Simulation summary

formula; case; functional; remark; lower limit of log10 of the uptake rate on TiN(100) over that on SiO2 (350 °C); upper limit of log10 of the uptake rate on TiN(100) over that on SiO2 (350 °C)
bare TiN(100) vs. amorphous SiO2 (4.1 OH nm⁻²); "initial uptake of W(CO)6 after the inhibitor butanethiol (100 Pa; a layer with a one-molecule gap in each cell wherever it stays), precursor at 10 Pa"; transition-state theory on optB88-vdW//r2SCAN+rVV10 (no better than guessing on published processes); "r2SCAN+rVV10 missed its lab check on sticking probabilities; first steps on ideal surfaces, not a film's selectivity; one patch of a glass that a learned potential made; the limits are for a further step that takes 1 s or no time; the slab has a lower form; this approach missed its lab check on selectivity; uptake on TiN(100) may be too high"; -17.9; -16.7